DFT results

AlTlAgCuS4 [I-4, No. 82] by OFR2 -> formation energy referenced to the I-4 phases of Ag2TlAlS4 and Cu2TlAlS4 -4.662 meV/atom